Calculated properties

amorphous SiO2 with 4.1 OH per nm², reaction O-H* + HfCl4 → O-HfCl3* + HCl at a full inhibitor layer of pivalic acid (bound by tBuCOOH + OH* → C5H9O2* + H2O; 2.8 per nm²), 1.45 nm² cell, gas at 10 Pa by transition-state theory on rev-vdW-DF2//r2SCAN+rVV10 (remark: not checked against measurements; one patch of a glass that a learned potential made; the slab has a lower form; with estimated vibrations) → log10 of the site-normalized net reaction rate in s⁻¹ at 150 °C, with competing channels neglected 2.3, log10 of the site-normalized net reaction rate in s⁻¹ at 250 °C, with competing channels neglected 1.7, log10 of the site-normalized net reaction rate in s⁻¹ at 350 °C, with competing channels neglected 1.3